- a-InGaZnO4 model prepared by cooling at 270 K/ps, H atom (neighbours Ga at 1.59 Å (which has 4 O); nearest O at 2.49 and 2.60 Å) at an O vacancy holding one H (charge -1; as H on metal; the missing O was bonded to 2 In and 2 Ga; nearest metals Ga at 1.8 Å, Ga at 2.3 Å, In at 2.5 Å, Zn at 3.4 Å and In at 3.5 Å): LAK on r²SCAN geometries (remark: such values missed their lab check, which had only other elements; a learned potential made the glass; the structure isn't a minimum in HSE06; it may ionize in a larger cell; metals trap two of the electrons, and in HSE06 such forms are almost never as stable as charge +1; includes a lasting rearrangement of the glass) ²H C_Q 0.062 MHz, η_Q 0.16